Calculated properties

Ru(C6H6)(chd) adsorbed on Ru(10-15) precovered with 5.9 NH per nm², 1.69 nm² cell, chd: 1,3-cyclohexadiene | RPBE//rev-vdW-DF2 (remark: the same calculation in rev-vdW-DF2 missed its lab check on clean surfaces; the layer rearranges into a higher form than its reference, and a lower one may exist; the search may have missed a lower arrangement of the layer) | ΔE_ads (negative for stable adsorption) 0.64 eV
cyclo[C(CH3)CH2CH2CH2CH]* on Ir(100) | rev-vdW-DF2 (remark: this method missed its lab check) | ΔE_ads (negative for stable adsorption) -1.79 eV | ΔE_f [CH4(g)/H2(g) reference] 3.45 eV